Computed values

We ran r2SCAN on Ag2GeO3 in Cmc21 and found that its largest thickness-shear coupling k² is 13.7 %, its maximum e31,f is 1.29 C/m2 and its max. energy harvesting FoM is 8.4 GPa.